Simulation summary

the aqueous cleavage of the Ge-O bond of Ge(OH)3-OSiH3 (a cluster model of SiGe's oxide) by NH2OH (by its O), 3 further explicit waters, etchant at 1 mol/L, an alternative to the lowest path found, associative path
functional: PBE0-D3(BJ)/SMD//B3LYP-D4
remark: this method missed its lab check
Gibbs free energy barrier at 25 °C (largest rise from the reactants or any preceding minimum): 58.4 kJ mol⁻¹